DFT results

At the N12 level, TaSr₂O₄ in I4/mmm (remark: doubtful: it includes the strain energy of another functional's geometry) shows a ΔHf of -2.73 eV atom⁻¹. At the WC level, a nitrogen dopant on an oxygen site (N_O) (site 1 of 3) in WBa₃O₆ in P2₁/c (8.33% N doping) shows a M_tot per cell of 1 μB and a largest atomic spin magnetic moment of 0.868 μB. According to DFT-PBEsol, a tin dopant on a germanium site (Sn_Ge) in AlFeGe in I4mm (substituted fraction x = 1/9) has a substitutional energy of 0.96 eV. According to DFT-PBEsol, V₂Mg₂CaO₈ in R3m has a ΔHf of -2.62 eV atom⁻¹. According to hybrid DFT (HSE06), a (110)-oriented slab of PtLaAs (about 7 Å thick, orientation given in the ordered crystal's axes, with europium in place of the outermost lanthanum) has a net magnetization of 0.93 μ_B/atom. According to hybrid DFT (HSE06), the (11-20) surface of LaCu2InO4 in P-3m1 (7.2 Å film) has an EA of 2.89 eV. According to hybrid DFT (HSE06), Ta substituting for In in Nb3In in Pm-3n (1 in 8) has an electronic DOS in a window of about ±0.4 eV centered on the Fermi energy of 0.913 states/eV per atom. According to DFT-PBEsol, a neutral Al vacancy in NiAs-type AlP in P63/mmc (72-atom cell, P-rich) has a formation energy of 1.84 eV. At the DFT-PBEsol level, Ga₃CdLa in F222 (remark: doubtful: it relaxed to a cell whose proportions differ from the given one's by over 8%) shows an electronic DOS in a window of about ±0.4 eV centered on the Fermi energy of 0.355 states/eV per atom. According to MACE-MPA-0 (machine-learned potential), AlCuIrRu in P4mm has a wavenumber of the lowest-lying optical phonon at the Brillouin zone centre (negative if imaginary) of 121.4 cm⁻¹. According to r2SCAN+SOC, the (010) surface of Y5S6 in C2/m (5.8 Å film) has a calculated band gap Eg of 0.00 eV. According to DFT (r2SCAN), the (100) surface of Y5AsSb4 in I4/mmm (6.4 Å film) has an average nearest-neighbor distance of 2.981 Å, a distance between the top and bottom atomic planes of the slab of 4.686 Å and a smallest interatomic separation of 2.851 Å. According to LDA (VWN), a free-standing 2D crystal of HgBr₂ in P3̄m1 (N = 2 layers) has a calculated band gap Eg of 1.70 eV. Measurements on bulk HgBr2 (Cmc21) find a band gap of 3.6 eV. At the DFT (r2SCAN) level, the (0 1 0) surface of TiNb₂HfO₈ in Cmm2 (10.1 Å thick) shows an average nearest-neighbor distance of 1.927 Å, a distance between the top and bottom atomic planes of the slab of 9.335 Å and a smallest interatomic separation of 1.770 Å. At the DFT (r2SCAN) level, neutral antisite palladium on the molybdenum sublattice (Pd_Mo) in MoPdP₂ in P6₃/mmc (32-atom supercell) shows an electronic DOS in a window of about ±0.4 eV centered on the Fermi energy of 0.369 states/eV per atom. At the DFT (r2SCAN) level, a germanium dopant on an arsenic site (Ge_As) in CoAsS in Pca2₁ (substituted fraction x = 1/8) shows a lattice parameter a of 5.561 Å, a b of 5.573 Å, a c-axis lattice parameter of 5.557 Å, a doped-site bond distance d_avg, averaged over the 4 nearest neighbours of 2.369 Å and a change in cell volume per atom of 0.152 %. At the DFT (r2SCAN) level, the (112̄0) surface of CoFe₂ in P3̄m1 (7.9 Å thick) shows an E_surf of 2.67 J/m2. At the hybrid DFT (HSE06) level, the (101̄0) surface of Al₂Cu₃Ti in P6₃/mmc (7.1 Å thick) shows a vacuum work function of 4.22 eV. At the PET-OMat-S (machine-learned potential) level, Cu3AgHg2Si2S8 in P1 shows a ΔHf of -0.37 eV atom⁻¹. At the DFT-PBEsol level, a neutral hafnium monovacancy (V_Hf) (site 2 of 2) in Al₂GaCuRh₂Hf₃ in Cm (27-atom supercell) shows an electronic DOS in a window of about ±0.4 eV centered on the Fermi energy of 0.490 states/eV per atom. At the DFT (r2SCAN) level, Bi substituting for Se in MgCd2SSe2 in Imm2 (1 in 10) shows a substitutional energy of 3.13 eV. At the hybrid DFT (HSE06) level, a free-standing 2D crystal of CrGe₂F₆ in P1̄ (1L) shows a largest atomic spin magnetic moment of 3.754 μB. According to r2SCAN+SOC, Cu₆PdAg₉ in R3m (middle dopant–dopant configuration) (remark: doubtful) has an electronic DOS in a window of about ±0.4 eV centered on the Fermi energy of 0.251 states/eV per atom. At the HSEsol level, a neutral fluorine monovacancy (V_F) (site 1 of 4) in TiInTlF₆ in Cm (36-atom supercell) shows a calculated max. energy gap near EF of 2.404 eV, a calculated HOMO-LUMO gap of 0.763 eV, a M_tot per cell of 1 μB and a largest atomic spin magnetic moment of 0.709 μB.